DFT results

Q: What does transition-state theory on optB88-vdW//r²SCAN+rVV10 (no better than guessing on published processes) give for the initial uptake of (diisopropylamino)silane after the inhibitor butanethiol (100 Pa; a layer with a one-molecule gap in each cell wherever it stays) on clean Cu(111) vs. methylated amorphous SiO2 as a proxy for SiOCH, with Si-CH3 and OH densities of 2.8 and 1.4 nm⁻² (precursor supplied at 10 Pa) (remark: r2SCAN+rVV10 missed its lab check on sticking probabilities; first steps on ideal surfaces, not a film's selectivity; one patch of a glass that a learned potential made; the slab may have a lower form; this approach missed its lab check on selectivity; uptake on Cu(111) may be too high)?
A: The base-10 logarithm of the uptake rate on Cu(111) relative to SiOCH at 150 °C is -26.4 and the base-10 logarithm of the uptake rate on Cu(111) relative to SiOCH at 250 °C is -21.2.